Cd₂SiTe₄ (space group I4̄, #82); HSEsol; V/N: 32 Å3/atom